Calculated properties

* Zr₃GeSi (#65): MACE-MPA-0 (machine-learned potential) compression modulus 124 GPa
* In-Al compound InAl₅ (#123): MS-PBEl N(E) within ~0.4 eV of EF 0.442 states/eV per atom
* Ruddlesden–Popper Sr₃Ti₂O₇ (#139): r²SCAN unit cell dimension a 3.908 Å, cell length c 20.38 Å [measured: a = 3.9, c = 20.38 Å (Sr3Ti2O7 type)]
* Hf-Cu compound HfCu₂ (#139), Mn_Hf, site fraction 1/9: AM05 N(E) within ~0.4 eV of EF 0.438 states/eV per atom, spin polarization near EF 0.27 %, net magnetic moment of the simulation cell (spin only) 4.429 μB, largest local magnetic moment (spin contribution) 3.802 μB
* Ra₄TeSH₄ (#65): r²SCAN calculated density 6.417 g/cm^3, average nearest-neighbor distance 2.925 Å, unit cell dimension a 6.194 Å, b-axis length 14.38 Å, cell length c 6.203 Å, mean nearest-neighbour (NN) distance of tellurium for a coordination number of 20 4.026 Å
* HfRhSi (hafnium rhodium silicide), film with its surfaces parallel to the (100) planes, around 13 angstroms thick, outermost hafnium swapped out for zirconium: HISS N(E) within ~0.2 eV of EF 0.333 states/eV per atom
* Mg-Hf-Ni compound MgHf₅Ni₆ (#71): GGA-PBEsol N(E) within ~0.4 eV of EF 0.738 states/eV per atom
* Na₃TeH (#194), S_Te, site fraction 1/6: RS-DDH computed width of the largest electronic gap close to EF 3.854 eV, computed HOMO-LUMO energy gap ΔEHL 3.854 eV
* ordered Zr₂Ni₄Al₀.₅Ga₀.₅Sb (#12): GGA-PBEsol compression modulus 165 GPa
* TiPdP (titanium palladium phosphide) (#62), (001) slab, 7.3 Å slab: MS-B86bl electron work function 3.6 eV
* In7GaSe5S3 (Pm): r2SCAN+D3(BJ) average interlayer spacing 8.321 Å
* Ru-Sn compound RuSn₂ (#140), Be_Sn, site fraction 1/16: r2SCAN+SOC N(E) within ~0.4 eV of EF 0.598 states/eV per atom